DFT results

compound, space group, method, quadrupole coupling size (Au) [MHz], highest NQR line (Au) [MHz]
PdAu2Bi4, C2/m, r2SCAN+rVV10, 64.1, 37.0